First-principles data

Formula; Case; Method; Remark; Activation energy from the adsorbed reactant [eV]
reaction Ru(C6H6)(chd)* → Ru(chd)* + C6H6* on Ru(0001) precovered with 5.0 O per nm²; 1.59 nm² cell, chd: 1,3-cyclohexadiene; optB88-vdW//rev-vdW-DF2; "the same calculation in rev-vdW-DF2 missed its lab check on clean surfaces' barriers; DFT didn't follow the whole path; the saddle is mainly another motion than the bond's breaking"; 1.21